Simulation summary

compound, case, functional, remark, "lower bound of the atomic layer deposition temperature window, scanned over 50–400 °C [°C]"
thermal ALD of molybdenum films on Mo(111) by sequential exposures to Mo(N(CH3)2)4 and O3, "doses: 10 Pa for 2 s then 100 Pa for 10 s, with 5 s purges", a mean-field microkinetic model on rev-vdW-DF2 (worse than guessing on published processes), "this model missed its lab check; the growth of metal is probably false, as such processes give oxides; the model has no sink for the precursor's carbon, so any that stays limits growth; saturation is unsure, as dense layers rebuild the surface; rests on which adsorbates are assumed to crowd each other; the precursor may go on decomposing, so the real window may end far lower; the film may be impure; by-products leave only because the model's crowding weakens their binding", 300
"thermal ALD of Cu on Cu(111) from Cu(hfac)2, then Al(CH3)3", "doses: 10 Pa for 2 s then 100 Pa for 10 s, with 5 s purges, hfac: hexafluoroacetylacetonate", a mean-field microkinetic model on optB88-vdW//rev-vdW-DF2 (worse than guessing on published processes), "this model missed its lab check; the window may not be saturated; the precursor already loosens a ligand as it lands; the model has no sink for the precursor's carbon, so any that stays limits growth", 75
"thermal atomic layer deposition of Ni on Ni(111) using NiCl2, NH3 and H2, pulsed in that order", "doses: 10 Pa for 2 s then 100 Pa for 10 s then 100 Pa for 10 s, with 5 s purges", a mean-field microkinetic model on rev-vdW-DF2 (worse than guessing on published processes), "this model missed its lab check; depends on steps whose barriers are unknown; growth may be false or begin too cold, as the functionals may put it too far downhill; the precursor would condense; the film may be impure; near this end, growth may be false, as a reactant would probably just condense", 150